DFT results

* CsSe3Te (#14): HSE06 calculated minimum direct band gap 1.62 eV
* silver vanadium phosphorus oxide (#12): r²SCAN high-frequency dielectric constant ε_∞ (r2SCAN) 4.59
* Fe4RhGa2 (R-3m), (10-11) surface: r²SCAN E_vac − E_F 4.18 eV
* CaFe2O4-type BaDy2O4: the study of doping limits (r²SCAN, against HSE06's band edges) n-type pinning energy below the CBM 0.09 eV, E_F − E_V at the p-type doping limit 0.66 eV
* Y2ScRu (Pnma), (031) surface: r²SCAN surface formation energy 1.18 J m⁻²
* ordered Hg0.2Cd0.8Se (#160): HSE06+D3 formation energy from the elements -0.61 eV/atom
* Ag6Al2Ca (#123): r²SCAN V/N 19.3 Å³/atom
* CdMgP4Si2(110) (#82), against: water: band alignment (HSE06, as a correction to r²SCAN+rVV10) CBM energy above the H⁺/H₂ level at pH 7 (HSE06) 0.19 eV, HSE06 driving force for water oxidation at pH 7 0.67 eV, lower of the HSE06 driving forces for hydrogen and oxygen evolution at pH 7 0.19 eV
* BaH2O4Sn2(101) (#11): r²SCAN+rVV10 surface formation energy 0.39 J m⁻²
* BiCa2CrO6 (#14): r²SCAN+rVV10 bulk elastic modulus 161 GPa
* ordered Hf0.5Ti0.5Ru (#123): RPBE RPBE-calculated adsorption energy E_ads for CO -2.019 eV
* GePb3Te4(211) (#123): r²SCAN+rVV10 (remark: perhaps lowered by a distortion) surface formation energy 0.35 J m⁻²
* CoFe2 (#139): r²SCAN magnetization M 2.48 μ_B/atom
* CaCuIr (#74): r²SCAN bulk elastic modulus 122 GPa
* layered alpha-lithium metaaluminate: r²SCAN bulk elastic modulus 156 GPa
* ErYAl (Pnma): r²SCAN charge-current spin polarization P_j (majority spin positive) 0.00 %, min. plasma freq. over all directions 2.23 eV, max. eigenvalue of the ω_p tensor 2.73 eV, ρλ 23.8 10⁻¹⁶ Ω m², ρ_0λ along the optimal transport axis 20.6 10⁻¹⁶ Ω m², worst-axis ρλ product 30.3 10⁻¹⁶ Ω m²
* Al3LaO7Sr (#35): HSE06 calculated band gap E_g 6.10 eV
* HfOs2Sc(210) (#225): r²SCAN E_vac − E_F 3.94 eV
* tin monotelluride (#62): optB86b-vdW magnetization M 0.00 μ_B/atom
* GaIr3Tb2 (#166): r²SCAN bulk elastic modulus 177 GPa
* pyrochlore gadolinium ruthenate(211): r²SCAN (remark: may be polar) surface formation energy 1.68 J m⁻²
* RuB2 (Pmmn), (110) surface: PBEsol E_vac − E_F 5.39 eV
* O7Ta2U (#74): r²SCAN+U V/N 14.3 Å³/atom
* ordered SnTe0.75S0.25 (#31): the study of doping limits (r²SCAN, against HSE06's band edges) n-type pinning energy below the CBM 0.37 eV, E_F − E_V at the p-type doping limit -0.65 eV
* Nd2O2Se (P-3m1): optB86b-vdW (remark: 4f moments left out) magnetization M 0.00 μ_B/atom
* Ba3Ir2O9 (R-3c): HSE06 calculated minimum direct band gap 2.35 eV
* C6H14O4N4S (#15): r²SCAN+rVV10 ρ 1.65 g/cm³, energy relative to competing phases 143 meV/atom, energy of cohesion 4.33 eV/atom
* ordered In1.5Ga0.5O3 (#148): r²SCAN, harmonic lowest zone-centre optical mode frequency calculated with r2SCAN (negative if imaginary) 104 cm⁻¹, r2SCAN maximum zone-center phonon frequency without the nonanalytic correction 674 cm⁻¹, lowest r2SCAN phonon frequency at zone-boundary points q = G/2 (negative if imaginary) 75 cm⁻¹, frequency of the most unstable phonon mode from r2SCAN (negative, or 0 if all modes are stable) 0 cm⁻¹, phonon cutoff frequency from r2SCAN 677 cm⁻¹, first moment of the normalized r2SCAN phonon density of states 339 cm⁻¹
* LiAgI2 (I-42d): HSE06 calculated minimum direct band gap 3.73 eV, calculated SOC-corrected band gap 3.45 eV
* Hf8O32WZr7 (#1): r²SCAN modulus of elasticity in shear 113 GPa, Young's modulus 290 GPa
* ReTi35 (#187): r²SCAN magnetization M 0.00 μ_B/atom
* C3N8O6 (#18): HSE06 calculated band gap E_g 3.85 eV